Crystal, Symmetry, Case, Theory, E_form [eV]
Hf4GaN2, #11, "neutral Ga vacancy defect (VGa), 28-atom cell, from the pure elements", r²SCAN, 1.9